Computed values

Q: What does SevenNet-0 (machine-learned potential) give for Cr2AlB (space group P63/mmc) (under uniaxial strain of +0.8% in the [11-20] direction) (remark: without LO-TO splitting)?
A: The highest optical phonon frequency at Γ is 879 1/cm.

Task: estimate the HSE06 result for Sn2Ge3C (space group Imm2).
Answer: calculated band gap 0.0 eV

Q: What does SevenNet-l3i5 (machine-learned potential) give for PdGeTe (space group F-43m)?
A: The E_form is -0.2 eV/atom.

Q: What does LDA give for HfZrMoN3 (space group P63mc)?
A: The calculated band gap is 0.0 eV.

Task: estimate the PBEsol result for Ga2Al3As4Sb (space group R3m).
Answer: V/N 24 Å3/atom

Q: What does HSE06+D3(BJ) give for IrSnSe4 (space group C2/m)?
A: The DOS near EF (about ±0.2 eV) is 0.393 states/eV per atom.

Task: estimate the HSEsol result for PbSnS3 (space group C2/m) (in the unit cell of BaSnS3).
Answer: min. optical phonon freq. at Γ (imag. as negative) -47.94 1/cm

Q: What does r2SCAN+rVV10 give for PbWS4 (space group P1)?
A: The calculated band gap is 0.0 eV.

Q: What does r²SCAN give for LaAlPAs (space group R3m)?
A: The V/N is 29 Å3/atom.

Q: What does rSCAN give for NbMn4Cd (space group F-43m)?
A: The net spin moment is 2.2 μB/atom.

Task: estimate the r²SCAN result for NiTa2S2O4 (space group Cm).
Answer: E_form -1.9 eV/atom

Q: What does LDA give for SrCaMgPAs (space group Cmc21)?
A: The electron band mass is 0.31 m0.

Q: What does HSE03 give for Ta3W2Co (space group P4/mmm)?
A: The V/N is 16 Å3/atom.

Q: What does r²SCAN give for GaAl2As3 (space group C2221) (in the unit cell of GaAl2P3)?
A: The ⟨dNN⟩ is 2.368 angstrom and the average distance from the As site to its 4 nearest neighbors is 2.369 angstrom.

Q: What does PET-OMat-S (machine-learned potential) give for V5Co (space group P4/mmm)?
A: The E_form is -0.1 eV/atom.

Task: estimate the LDA result for In2Al5Sb4As3 (space group R3m).
Answer: V/N 27 Å3/atom